a-GaZnO (Ga:Zn = 5:1), O atom (neighbours Ga at 1.87 Å (which has 5 O), Ga at 1.93 Å (5 O), Ga at 1.95 Å (5 O)), quenched structure 3, no defects, broadening of 1 eV, energy axis shifted so the ZnO peak matches experiment by LAK with a full core hole on r2SCAN geometries (remark: not checked against measurements; a learned potential made the glass) -> O K-edge absorption cross section at the 1st of 2 peaks 1.23 Mb, O K-edge XAS intensity at the top of peak 2 of 2 (as a cross section) 0.65 Mb
gas-phase dissociation MgCp(SiH3) → MgCp + SiH3 by CCSD(T)//ωB97X-D3(BJ) (remark: not checked against measurements) -> bond dissociation energy at 0 K 2.64 eV
bare Ta(110), C atom (in C5H12AlO; bonded to 3 H and Al) of reacted AlMe2(OiPr) (split into C5H12AlO (on Ta) and H (on Ta)), coverage 0.81 per nm² by PBEsol ΔSCF on r2SCAN+rVV10 geometries (remark: not checked against measurements; other products may be lower; a charge-transfer final state, so the main line may lie higher) -> C 1s CLS (reference: C bonded to 3 H and Al in gas-phase Al(CH3)2(OiPr), work function φ of the adsorbate-free surface added) -0.96 eV
gaseous Si(OEt)3, name: triethoxosilicon by binary-encounter-Bethe (BEB) theory on Hartree-Fock orbitals with an ωB97M-V threshold (remark: this method missed its lab check) -> peak total electron-impact ionisation cross-section 22.7 Å²
added helium atom in amorphous Ta36Si14N50, averaged over cells, excluding ZPE by r2SCAN meta-GGA (remark: not checked against measurements; a cell of the glass isn't fully settled; the settled glass's own saddles weren't calculated, which makes the barrier unsure; the glass itself settled at a site, which makes this unsure; a most stable site has a host atom moved to another place, and a lower one may have been missed; for H in metallic glasses such barriers are mostly above the measured ones; a learned potential made the glass) -> diffusion activation energy 2.61 eV
clean Si(100) surface with the p(2×2) buckled-dimer reconstruction, one impact of a neutral 25 eV Ne atom, perpendicular impact, aimed 1.79 Å laterally from a surface Si atom at the very top and 0.84 Å from a deeper Si atom 1.4 Å beneath the top, 0 K slab by r2SCAN molecular dynamics (remark: not checked against measurements; one trajectory, not a mean) -> Ne kinetic energy after reflection 2.82 eV, ratio of outgoing to incoming kinetic energy for scattered neon 11.3 %, exit angle of the scattered Ne from the surface normal 22 deg, total scattering angle of reflected Ne with respect to the incident beam direction 158 deg
pyridine adsorbed on Ge(111), with one H on each top Ge atom, molecularly adsorbed at 0.80 per nm² by r2SCAN+rVV10 -> slab deformation energy 0.01 eV, deformation energy of the adsorbate 0.00 eV, interaction energy between the deformed adsorbate and the deformed surface -0.31 eV, dispersion component of the adsorption energy from the nonlocal correlation functional -0.23 eV
surface reaction Pt(C2H4)F5_ads → PtF5_ads + C2H4_ads over Pt(111) by optB88-vdW//rev-vdW-DF2 (remark: the same calculation in rev-vdW-DF2 missed its lab check) -> forward activation barrier from the adsorbed reactant 1.34 eV
amorphous In-Zn oxide (In:Zn = 1:5), O atom (bonded to 2 In and 2 Zn; 2.68 Å from the defect) at an O vacancy holding two H (charge 0; as two H on metals; the missing O was bonded to 2 In and 2 Zn; nearest metals Zn at 1.9 Å, In at 2.2 Å, In at 2.5 Å, Zn at 2.7 Å and Zn at 3.6 Å) by LAK on r2SCAN geometries (remark: such values missed their lab check; a learned potential made the glass) -> ¹⁷O quadrupolar coupling constant C_Q 3.16 MHz
wurtzite zinc oxide (P6_3mc), Al-Ag pair (AlZn–AgZn), charge 0, C1 symmetry, local vibrational mode: the 5th highest of 8, mostly of atoms other than the defect's Al, in a phonon gap by r2SCAN meta-GGA -> mode kinetic energy fraction on O at 1.75 Å from the defect's Al 0.34, fractional contribution of the defect's aluminum atom to the kinetic energy of the mode 0.10, mode kinetic energy fraction on O at 1.80 Å from the defect's Al 0.09, kinetic energy distribution (KED) fraction for one oxygen atom in the vicinity of the defect 0.07, fraction of the mode's kinetic energy on an O atom 1.79 Å from the defect's Al (larger fraction of 2 such atoms) 0.07, proportion of the vibrational mode's kinetic energy carried by an O neighbour 1.79 Å away from the Al of the defect (lesser share of 2 such neighbours) 0.06
magnesium oxide (Fm-3m), vacancy-Sc pair (VMg–ScMg), charge +2, spin 3/2, about C2v symmetry, nucleus: O with 6 Mg at 2.08 to 2.14 Å, 2.93 Å from the atom with the most spin, mean of 4 alike by r2SCAN on HSE06 geometries (remark: in a test radical the isotropic part was over 25% off the all-electron value) -> ¹⁷O hyperfine coupling (Axx + Ayy + Azz)/3 -1.49 MHz, electron–nuclear dipolar coupling constant T for ¹⁷O (A∥ = A_iso + 2T) -2.33 MHz
adsorbate-free GaN(10-10), band of the rock of CH3 bonded to Si (the 3rd highest in wavenumber of 3 such; one mode per cell) at the reacting site after the step SiMe3(NMe2) → SiMe3* + NMe2*, lateral cell size 1.0 nm² by r2SCAN+rVV10 (remark: not checked against measurements; the product may have lower forms) -> absolute IR intensity A per cell (E-field perpendicular to the surface) 0.0 km/mol
gaseous Ir(Me-amd), name: (N,N'-dimethylacetamidinato)iridium by CCSD(T)//ωB97X-D3(BJ) (remark: not checked against measurements) -> vertical ionization potential 6.20 eV, adiabatic IE 6.11 eV, E(neutral) − E(anion) with both at the neutral equilibrium geometry 0.31 eV
first TS of aqueous Si–N bond scission in the silicon nitride cluster model Si(NH2)2(OH)–NHSiH3 by the F⁻ anion, 1 further explicit water, etchant at 1 mol/L, associative path; at this point: Si-F forms by B3LYP-D4/C-PCM -> r(Si–N_leaving) 1.738 Å, imaginary-mode frequency νi (magnitude) 111 1/cm, forming Si–F bond distance 2.139 Å, angle between the forming bond and the leaving-group bond 79 deg
4H-silicon carbide, Pd atom occupying a Si lattice site (PdSi), 4H polytype, charge +1, spin 1/2, on the hexagonal site of Si, about C3v symmetry, nucleus: Si with 4 C at 1.86 to 1.88 Å, 1.86 Å from the atom with the most spin, mean of 3 alike by r2SCAN on HSE06 geometries (remark: the isotropic part lacks core polarization) -> ²⁹Si a_iso 17.8 MHz, ²⁹Si anisotropic hyperfine parameter b (with A∥ = a + 2b) -0.08 MHz
amorphous SiO2 surface with OH at an areal density of 4.1 nm⁻², C atom (in C2H7O2Si; bonded to 3 H and Si) of the adsorbed product of the step O-SiMe(OMe)2* + H2O → O-SiMe(OH)(OMe)* + MeOH (earlier: SiMe(OMe)3 binds at O-H and loses OMe as MeOH), 0.69 nm⁻² coverage by PBEsol ΔSCF on r2SCAN+rVV10 geometries (remark: its lab check passed, but had no case like this; one small patch, and a learned potential made the glass; the surface is metastable, as it has a lower form; the product may have lower forms) -> BE(C 1s) relative to E_vac of the surface prior to adsorption (single-line experimental calibration) 290.12 eV
In diffusion along the (10-11)[1-210] symmetric tilt grain boundary in hcp Ru by GGA-PBEsol (remark: the same calculation in r2SCAN missed its lab check) -> energy of substitutional In above the most favourable In configuration there 0.00 eV, energy of the In_Ru–v_Ru pair above the most favourable In configuration there 1.42 eV
monoclinic ZrO2 (P21/c), Ir on Zr's site, net spin 1 μB at charge 0 and 0 μB at charge -1 by HSE06 hybrid DFT (remark: the host also self-traps holes; from an extrapolated curve; such barriers missed their lab check, and real ones can be far lower) -> classical hole capture barrier at charge -1 from the configuration coordinate diagram 1.05 eV
fluorinated (0001)-oriented alpha-phase Al2O3, fluorine areal density 15.3×10¹⁴ cm⁻², ligand transfer F* + Si(CH3)3(OCH3) → OCH3* + SiF(CH3)3, which hands OCH3 to a top Al atom (originally bonded to 3 O and 3 F), lateral cell area of 1.37 nm² by RPBE//r2SCAN+rVV10 (remark: not checked against measurements) -> adsorption energy before reaction (negative if bound) 0.26 eV, ΔE (separated reactants → separated products, most stable surface structure found) -0.13 eV
Hf at the Mo(110)/α-Al2O3(0001) coincidence interface with Al-terminated α-Al2O3, site of lowest segregation energy, one solute atom per 0.77 nm², near-coincidence match of 11:4 surface cells, in-plane rotation 7.1°, misfit accommodated by straining Al2O3 2.4% and -3.9% by r2SCAN meta-GGA (remark: an idealized interface, with no sites tried inside the Al2O3) -> shortest Hf-O distance from the solute 1.96 Å, QTAIM charge of the Hf solute 2.05 e, hafnium solute atomic volume from Voronoi analysis 14.0 Å³
pristine β-Si3N4(0001), C atom (bonded to 3 H and N; one of 4 alike) of intact adsorbed W(NtBu)2(NMe2)2, 0.67 nm⁻² coverage by HSE06 ΔSCF on r2SCAN+rVV10 geometries (remark: not checked against measurements; the surface is metastable, as it has a lower form; partly dissociated, with a bond stretched by over 18%) -> C 1s XPS binding-energy shift relative to the C with 3 H neighbours and one N neighbour in gas-phase W(NtBu)2(NMe2)2 0.17 eV
product complex of the gas-phase ligand exchange Ni(acac)2 + SiH2I2 → Ni(acac)I + SiH2IOC(CH3)(CHC(CH3)(O)), triplet; acac: acetylacetonate by PBE0-D3(BJ)//ωB97X-D3(BJ) (remark: not checked against measurements; a ground state's spin is unsure) -> enthalpy at 298 K with respect to the infinitely separated reactants -92.9 kJ mol⁻¹
reaction Ti(CH3CH(CH3)O)4* → Ti(CH3CH(CH3)O)3(CH3C(CH3)O)* + H* on Si-terminated C54-TiSi2(111) precovered with 7.7 CH3 per nm², simulation cell of 1.82 nm² in the surface plane by harmonic transition-state theory on r2SCAN+rVV10//rev-vdW-DF2 (remark: the same calculation in rev-vdW-DF2 missed its lab check on clean surfaces' barriers; the surface itself rearranges; a lower path may have been missed; may be too fast, as any rise to the separated fragments isn't counted) -> log10(sr) at 300 °C, with sr the reactive sticking coefficient without blocking by the layer -16.7
amorphous In-Ga oxide (In:Ga = 1:2), O atom (bonded to 1 In and 2 Ga; 2.80 Å from the defect) at an O vacancy (charge 0; the missing O was bonded to 3 Ga; nearest metals Ga at 1.6 Å, Ga at 2.0 Å, Ga at 2.1 Å, In at 3.3 Å and Ga at 3.4 Å) by HSE06 on r2SCAN geometries (remark: such values missed their lab check; a learned potential made the glass; includes a lasting rearrangement of the glass) -> ¹⁷O quadrupolar coupling constant C_Q 4.83 MHz
free-standing Hf0.5Zr0.5O2 slab (parent phase: polar orthorhombic Pca21, orientation: (101), cation layers: 8), alternating hafnium and zirconium planes, polar along c, oxygen atoms added in peroxide form, 1 for every 37 Å² of each face by LDA on r2SCAN+rVV10 geometries (remark: not checked against measurements; includes the effect of the field from its faces' net charge; the bare film is only metastable; it may have no barrier to the lower form; only metastable) -> ΔE per O added as peroxide (from bare film + O2, ΔE < 0 favourable) -0.813 eV
the gas-phase protolysis Ti(CH3CH(CH3)O)4 + HCl → Ti(CH3CH(CH3)O)3Cl + CH3CH(CH3)OH by ωB97X-D3(BJ) -> activation entropy at 298 K and 1 bar relative to the separated reactants on the singlet surface -154.6 J/(mol K), change in zero-point energy on going from the free reactants to the singlet transition state 3.8 kJ mol⁻¹
hydroxylated rutile SnO2(110), with 4.7 terminal OH and 4.7 bridging OH per nm², ordered monolayer of the silanetriol C8H20O3Si (O-H* + R-Si(OH)3 → O-Si(OH)2R* + H2O, R = octyl), packing density 3.11 molecules/nm², 2 per supercell by r2SCAN+rVV10 on rev-vdW-DF2 geometries (remark: this kind of calculation missed its lab check; sensitive to the slab's thickness; such changes were mostly too negative; the silanes aren't cross-linked) -> work function shift ΔΦ on coating (vacuum-level step, excluding band bending) 0.26 eV
a single Zr adatom at an A step (with a square microfacet) of Re(0001) by transition-state theory on r2SCAN+rVV10 (remark: this method missed its lab check on barriers) -> intralayer hop rate per path on the terrace, 25 °C 1.2e+10 s⁻¹, intralayer hop rate per path on the terrace, 100 °C 3.3e+10 s⁻¹
bulk ZnO (P63mc) in which germanium occupies 6.25% of the zinc positions (impurity density 2.6×10²¹ cm⁻³), supercell with periodic neutral dopants, lattice constants from r2SCAN for the undoped host, m site, no spin-orbit by TASK on r2SCAN geometries (remark: not checked against measurements) -> CB velocity ratio (doped/undoped, corrected for zone folding, at the EF expected for 1 e⁻ per dopant) 0.86, unfolded conduction-band spectral weight at the Fermi level expected for one electron per dopant 66 %, fraction of conduction-band weight on germanium at the level one electron per dopant would fill to 6.1 %, host CB weight on the substitution site before doping (at EF for one electron per dopant) 2.7 %
amorphous In-Ga-Zn oxide (In:Ga:Zn = 1:3:2), Ga atom (bonded to 4 O; 3.89 Å from the defect) at an O vacancy (charge 0; the missing O was bonded to 3 Ga; nearest metals Ga at 1.6 Å, Ga at 2.5 Å, Zn at 2.6 Å, Ga at 2.6 Å and Ga at 3.3 Å) by r2SCAN meta-GGA (remark: such values missed their lab check; a learned potential made the glass) -> nuclear quadrupole coupling constant C_Q of ⁷¹Ga 17.0 MHz, EFG tensor asymmetry 0.52
rutile germanium dioxide, As-As pair (AsGe–AsGe), +1 charge state, S = 1/2, near-C2v symmetry by PBEsol on HSE06 geometries (remark: this charge is never the stable one) -> total spin-up minus spin-down population of the As atoms 0.26 electrons, total spin-up minus spin-down population of the Ge atoms 0.12 electrons, total spin-up minus spin-down population of the O atoms 0.63 electrons
amorphous GeS2, one N2 molecule, at one cell's bottleneck, centred 2.39 Å from the nearest atom of the undisturbed glass, closest contact N to S 2.88 Å by transition-state theory on r2SCAN+rVV10 (remark: not checked against measurements; a learned potential made the glass; the top is approximate, as no saddle converged; uncertain by an order of magnitude or more; a real film may be far more permeable) -> log10 of that cell's dilute-gas permeability in mol/(m s Pa) at 25 °C -26.7, log10 of that cell's dilute-gas permeability in mol/(m s Pa) at 200 °C -22.3, log10 of that cell's dilute-gas permeability in mol/(m s Pa) at 400 °C -20.0